We ran RPBE on the (-111) surface plane of Ti9O17 [P-1] (slab: large) and found that its E_ads of CO (RPBE) is -0.276 eV.